| crystal | space group | method | formation energy referenced to the Fm-3m phases of KCl and TlCl [meV/atom] |
|---|---|---|---|
| TlKCl2 | P4/mmm | SevenNet-l3i5 (machine-learned potential) | -8.813 |